1. monoclinic CdMg2SO2 [Cm, #8]: MACE-MPA-0 (machine-learned potential) bulk elastic modulus 74 GPa
2. Cd2SnPbGe2P2As2 [P1]: PBEsol bulk elastic modulus 55 GPa
3. TlRbHgTe [F-43m]: SevenNet-0+D3(BJ) (machine-learned potential) bulk elastic modulus 24 GPa
4. CsSnCl2Br [Cm]: HSE06 bulk elastic modulus 6 GPa